First-principles data

Task: estimate the r²SCAN shifted to the HSE06 gap result for Ag3(SO4)Cl in P-43m, no. 215.
Answer: photon energy hν at the 10 per micron onset of direct absorption 5.11 eV, coefficient of direct absorption for 589 nm light 0.00 per μm and ideal solar conversion efficiency of a 0.5 micron thick PV cell without phonon-assisted absorption 0.0 %

Task: estimate the r²SCAN+U+rVV10 result for Cs2VI2Cl4 in Immm.
Answer: μ0M 0.039 T

Task: estimate the r2SCAN result for Zr2IrIn in P4/mmm, no. 123.
Answer: avg. Bader vol. (Zr) 15.2 Å³, avg. Bader vol. (Ir) 23.1 Å³ and avg. Bader vol. (In) 26.0 Å³

Task: estimate the r2SCAN result for CrCo2Ni6 in Fmmm, no. 69.
Answer: shortest Co–Co bond length 2.39 Å, distance between the nearest cobalt and nickel atoms 2.44 Å, shortest Ni–Ni bond length 2.46 Å and distance between the nearest chromium and nickel atoms 2.48 Å

Q: What does r2SCAN give for FeAl2 in Pnma, no. 62?
A: The shear modulus of elasticity is 78.2 GPa, the elastic modulus is 191 GPa, the Poisson's ratio is 0.22, the density is 4.60 g cm⁻³, the hydrostatic bulk modulus is 114 GPa and the elastic anisotropy (universal index) is 0.60.

Q: What does r2SCAN give for Ba2Zn3Ga in Fmmm, no. 69?
A: The Ba 5d contribution to N(EF) in states per eV per Ba atom is 1.23, the Zn 3d contribution to N(EF) in states per eV per Zn atom is 0.011, the Ga 4s contribution to N(EF) in states per eV per Ga atom is 0.037 and the Ga 4p contribution to N(EF) in states per eV per Ga atom is 1.40.

Q: What does r2SCAN give for Zr3Zn5 in Cmmm, no. 65?
A: The calculated band gap is 0.00 eV.

Q: What does r2SCAN give for YRh3P2 in C2/m, no. 12?
A: The distance between the nearest rhodium and phosphorus atoms is 2.25 Å, the distance between the nearest yttrium and phosphorus atoms is 2.92 Å and the distance between the nearest yttrium and rhodium atoms is 2.98 Å.

Q: What does r2SCAN give for TaW2Mo in Imm2, no. 44?
A: The distance between the nearest tungsten and molybdenum atoms is 2.74 Å, the shortest W–W bond length is 2.74 Å and the distance between the nearest tantalum and tungsten atoms is 2.77 Å.

Task: estimate the r²SCAN+rVV10 result for Hg3Se2Cl2 in I2_13, no. 199.
Answer: electric field gradient Vzz at Se -6.81 ×10²¹ V/m², η of the EFG at Se 0.00, electric field gradient Vzz at Cl -3.90 ×10²¹ V/m², η of the EFG at Cl 0.00, Cl NQCC (absolute value) 7.71 MHz and highest Cl NQR frequency 3.86 MHz

Q: What does r2SCAN give for Sm3OSF5 in Pm, no. 6 (remark: 4f levels left out)?
A: The calculated band gap is 4.05 eV.

Q: What does r2SCAN give for V6PtGa5 in Immm, no. 71?
A: The Fermi-level density of states g(EF) in the presence of SOC is 0.35 per eV per atom.

Task: estimate the r2SCAN result for barium cerium(IV) phosphate in C2, no. 5.
Answer: r2SCAN Eg w/o SOC 1.66 eV

Task: estimate the r2SCAN result for PdCu12Au3 in P4/mmm, no. 123.
Answer: calculated E_gap with SO coupling 0.00 eV

Q: What does r²SCAN+rVV10 give for KSn2I5 in I4/mcm?
A: The bulk elastic modulus is 14 GPa.

Q: What does r2SCAN give for CuVS2 in R3m, no. 160?
A: The maximum integrated spin magnetization within an atomic sphere is 1.18 Bohr magnetons.

Task: estimate the r²SCAN+U result for Fe3SnV2(PO4)6 in P1.
Answer: magnetization M 0.00 μ_B/atom

Task: estimate the r²SCAN+rVV10 shifted to the HSE06 gap result for CsPuP2S7 in P2_1/c, no. 14.
Answer: index of refraction at 589 nm along a principal axis tilted 5° from a 2.10, n (E ∥ b, λ = 589 nm) 2.14 and refractive index n for 589 nm light polarised almost normal to the a–b plane 2.19

Task: estimate the r²SCAN+rVV10 result for Na2PaPuTe4 in P2/m, no. 10.
Answer: product of resistivity and electron mean free path along the least favourable axis 157 ×10⁻¹⁶ Ω m² and spin polarisation of the current 100 %

Task: estimate the r2SCAN result for CrPt9Sb2 in P4/mmm, no. 123.
Answer: heat of formation -0.21 eV per atom

Task: estimate the r2SCAN result for Mn4ZnC2P in P-6m2, no. 187.
Answer: magnetization M 0.09 μ_B/atom

Q: What does r²SCAN+rVV10 give for La3Pt2 in R-3m, no. 166?
A: The cohesive energy with SOC is 5.62 eV per atom.

Task: estimate the r2SCAN result for Mo2Ni in I4/mmm, no. 139.
Answer: wavelength at the reflectance minimum 470 nm and reflectivity at the bottom of the spectral dip 61 %

Q: What does r2SCAN give for La2Cu2AsO2S in P4mm, no. 99?
A: The occupation n_5d per La atom is 1.3, the centre of gravity of the occupied La 5d states with respect to the Fermi energy is -3.89 eV, the occupation n_4f per La atom is 0.2, the centre of gravity of the occupied La 4f states with respect to the Fermi energy is -2.92 eV, the occupation n_3d per Cu atom is 9.7 and the centre of gravity of the occupied Cu 3d states with respect to the Fermi energy is -2.63 eV.

Task: estimate the r2SCAN result for La2FeAgC in P4/mmm (remark: metallic, and in good metals electrons carry most of the heat).
Answer: B/G 2.06, longitudinal speed of sound 4.34 km s⁻¹, shear-wave speed cs 2.36 km s⁻¹, Debye-averaged speed of sound 2.63 km s⁻¹, characteristic Debye temperature Θ 280 K and minimum lattice thermal conductivity κ_min 0.64 W/(m K)

Q: What does r2SCAN give for YbFeGe in C2/m?
A: The magnitude of the Fe spin magnetic moment with spin-orbit coupling is 2.77 Bohr magnetons.

Q: What does r²SCAN+U give for Co2IO6 in P2/m, no. 10?
A: The magnetization M is 0.00 μ_B/atom.

Task: estimate the r²SCAN+rVV10 shifted to the HSE06 gap result for Sr2InAlTe5 in Cmc2_1, no. 36.
Answer: long-wavelength refractive index 2.87, high-frequency dielectric constant ε∞ 8.23, real refractive index (589 nm) 3.19, optical anisotropy Δn in the long-wavelength limit 0.178, birefringence at 589 nm 0.502 and photon energy hν at the 1 per micron onset of direct absorption 1.57 eV

Q: What does r2SCAN give for Ba4SrIn5Sn in P-6m2, no. 187?
A: The color coordinate L* is 78, the colour parameter a* is 2, the b* value is 3 and the C* value in CIELAB color space is 3.

Q: What does r²SCAN+rVV10 shifted to the HSE06 gap give for RbMg2Cd2As3 in R-3m, no. 166?
A: The long-wavelength refractive index is 3.01, the high-frequency dielectric constant ε∞ is 9.09, the real refractive index (589 nm) is 3.28, the optical anisotropy Δn in the long-wavelength limit is 0.289, the birefringence at 589 nm is 0.040 and the photon energy hν at the 1 per micron onset of direct absorption is 0.90 eV.

Task: estimate the r²SCAN+rVV10 result for ordered Cs0.5Na0.5MgBi in P4mm, no. 99.
Answer: heat of formation -0.55 eV per atom

Q: What does r2SCAN give for Ba3Sr9Al4O16F4 in P422?
A: The shear modulus of elasticity is 61.4 GPa, the elastic modulus is 153 GPa, the Poisson's ratio is 0.24, the density is 5.16 g cm⁻³, the hydrostatic bulk modulus is 99.1 GPa and the elastic anisotropy (universal index) is 0.08.